First-principles data

When model 2 of the a-SiO2/a-InGaZnO4 interface with a nearby O vacancy and added H (2.3 angstroms inside the InGaZnO4 (amorphous) from interface 1) is calculated with HSE06 (remark: one site in one model; the passivant doesn't stay bonded at the defect), the net spin polarization N↑ − N↓ in charge state +3 is 0.00 μ_B, the shortest bond length of the H atom, to O, charge state +3 is 0.970 Å and the IAO charge on the hydrogen atom (q = +3) is 0.40 e.